DFT results

Crystal, Space group, System, Theory, Remark, Result
bulk MgCl2, R-3m, etch reaction MgCl2(s) + 2 HI(g) → MgI2(g) + 2 HCl(g), HSE06-D3(BJ)//r2SCAN+rVV10, only r2SCAN+rVV10 has a lab check's verdict, energy of the overall reaction per atom removed 2.55 eV
amorphous Si3N4 with surface densities of 4.3 NH2 and 4.3 NH per nm², -, "Mo(C6H6)2 adsorbed on a full inhibitor layer of acetic acid (bound by AcOH + NH2* → C2H3O2* + NH3; 4.3 per nm²), 1.16 nm² periodic slab model", r2SCAN+rVV10, not checked against measurements; a structure isn't fully relaxed; one patch of a glass that a learned potential made; the slab has a lower form, "adsorption energy of the intact molecule, negative when bound -0.74 eV"